Simulation summary

We ran PBEsol on AlO$_3$Y (R$\bar{3}$) and found that its elastic constant C33 is 276.2 GPa, its elastic constant C44 is 78.17 GPa, its Poisson's ratio (Hill average) is 0.327, its longitudinal speed of sound in a polycrystal is 7.487 km/s, its transverse speed of sound in a polycrystal is 3.800 km/s and its elastic Debye temperature is 566.9 K. In experiments on AlO3Y (perovskite structure, Pnma), the longitudinal speed of sound is 8.12 km/s (polycrystal) and the transverse speed of sound is 4.57 km/s (polycrystal).